SrPd3Ag2 (#191)
functional: r2SCAN
average volume per atom: 19.6 Å3/atom

Ba5LaSe6 (#12)
functional: r2SCAN+rVV10
average volume per atom: 34.3 Å3/atom

NdCoSb3 (#57)
functional: r2SCAN
average volume per atom: 23.8 Å3/atom

Hf6Zn5In (#71)
functional: r2SCAN
average volume per atom: 18.3 Å3/atom